Simulation summary

crystal	system	theory	remark	linear strain dependence of the formation energy under in-plane biaxial tension on (001), defect charge +1, Fermi level pinned at the valence band edge [meV/%]	lowest slope of formation energy vs. tensile strain among defect orientations, uniaxial stress along [100], charge +1, Fermi level at the valence band maximum [meV/%]	maximum strain derivative of the defect formation energy over orientations, uniaxial tension along [100], charge state +1, Fermi level at the VBM [meV/%]
corundum (aluminum(III) oxide)	oxygen-site chlorine complexed with aluminum-site zirconium, in its lowest form at each charge	DD-r²SCAN	the supercell may bias an open shell's anisotropy; not checked against measurements	-590	-236	-188